crystal, system, method, closest approach of the molecule's C to any surface W atom [Å], height of the precursor's Hf relative to the undisturbed layer's topmost non-H atom [Å], Bader charge of the adsorbate [e]
clean W(110), "bis(cyclopentadienyl)dimethylhafnium adsorbed on a full inhibitor layer of acetylacetone (enol) (bound by Hacac → C5H7O2* + ½ H2; 2.7 per nm²), less one molecule per cell,, simulation cell cross-section 1.48 nm²", r2SCAN+rVV10, 2.21, 1.0, -1.11